r2SCAN meta-GGA predicts that Sn at the Σ7 (321)[-111] symmetric tilt grain boundary in fcc Ir (most stable site, one solute atom per 0.83 nm²) has a smallest Sn-Ir spacing around the Sn solute of 2.57 Å, a Bader charge on the Sn solute atom of 1.14 e and a Voronoi volume of the Sn solute of 16.8 Å3.